DFT results

Task: estimate the r2SCAN+rVV10 result for the band of the Ga-O stretch of OH bonded to Ga (one mode per cell) at the reacting site after the step Ga-O-H* + HfCl4 → Ga-O-HfCl3* + HCl (earlier: GaMe3 binds at O-H and loses Me as CH4, then H2O replaces the grafted group's Me with OH, releasing CH4 (twice)) on (101) surface of α-cristobalite SiO2 with 4.9 Q³ silanols/nm² (slab model with a cell area of 1.6 nm²) (remark: such values missed their lab check in r2SCAN+rVV10; the product may have lower forms; less sure, as it couples to atoms that were held).
Answer: harmonic wavenumber 673 cm-1

Task: estimate the r2SCAN+rVV10 result for the band of the Si-H stretch of SiH bonded to three Si (one mode per cell) at the reacting site after the step Ge2H6(g) → Ge2H5* + H* (at two bonded surface atoms (bare Si and bare Si)) on otherwise H-covered Si(110) (1.3 nm² cell) (remark: the product may have lower forms).
Answer: harmonic wavenumber 2139 cm-1, anharmonic wavenumber (Morse estimate) 2059 cm-1 and harmonic wavenumber with D in place of H 1539 cm-1

Task: estimate the PBEsol result for the band of the bend of CH bonded to two C and Ru (mixed with the C-C stretch of CH bonded to two C and Ru; the 5th highest in wavenumber of 7 such; 2 modes per cell) at the reacting site after the step RuCp2 → Ru(C5H5)* + C5H5* on Ru(0001) with hcp-site O at one-quarter-monolayer coverage in a (2×2) arrangement (slab model with a cell area of 1.0 nm²) (remark: such values missed their lab check in r2SCAN+rVV10; the product may have lower forms).
Answer: harmonic wavenumber (intensity-weighted mean) 930 cm-1

Q: What does r2SCAN+rVV10 give for a gain peak (mostly the O-H stretch of OH bonded to Ga) in the infrared difference spectrum (after less before, reacting groups only, field normal to the surface, 20 cm-1 line width) of the step O-H* + SiMe3(NMe2) → O-SiMe3* + HNMe2 on amorphous InGaZnO4 slab bearing 6.9 OH per square nanometer of surface (slab model with a cell area of 1.2 nm²) (remark: such values missed their lab check in r2SCAN+rVV10; one small patch, and a learned potential made the glass; the product may have lower forms)?
A: The harmonic wavenumber is 3793 cm-1.